crystal; space group; method; computed smallest direct gap [eV]; density [g/cm^3]; E_compound − E_competing phases [meV per atom]
LiMg3GaO5; Cm; HSE06 hybrid DFT; 5.89; 4.23; 40